optPBE-vdW predicts that TiTa₂Te₄ in C2/m, no. 12 has a density of states within about 0.2 eV of the Fermi energy of 0.567 states/eV per atom, a spin polarization near the Fermi level of 9.42 % and a largest single-site spin moment (m_max) of 0.806 Bohr magnetons.